Computed values

We ran mBEEF on the (010) surface of monoclinic Zr₂NiCu (P2₁/m) (film thickness 4.1 Å) and found that its work function φ is 3.89 eV.
We ran MS-B86bl on the (100) surface of tetragonal PdNi₄Cu₄ (I4/mmm) (film thickness 7.6 Å) and found that its total magnetic moment per atom is 0.26 μB/atom.
When a substitutional Te atom in α-tin (Fd3̄m) (sublattice concentration 1/32) is calculated with DFT (LDA), the substitution energy E_sub is 1.08 eV.
When triclinic Ge₂ZrSnS₂Se₆ (P1) is calculated with rev-vdW-DF2, the enthalpy of formation is -0.48 eV per atom.
We ran r2SCAN+rVV10 on 4Hc-tantalum diselenide and found that its density of electronic states g(E) within roughly 0.4 eV on either side of the Fermi level is 0.635 states/eV per atom.
We ran DFT (r2SCAN) on Zr substituting for Co in L21 MnCo₂Al (sublattice concentration 1/16) and found that its a-axis length is 5.765 Å, its ⟨d⟩ from the doped site to its 8 NNs is 2.672 Å and its change in average atomic volume is 5.603 %.
We ran hybrid DFT (HSE06) on a neutral Ba-site vacancy in tetragonal BaCu₂Sb₂ (P4/nmm) (cell size N_atoms = 30) and found that its density of electronic states g(E) within roughly 0.4 eV on either side of the Fermi level is 0.326 states/eV per atom.
We ran DFT (PBEsol) on a neutral C interstitial in TiCu2Ge (P4/mmm) (32-atom cell, from the pure elements) and found that its E_form is 0.36 eV.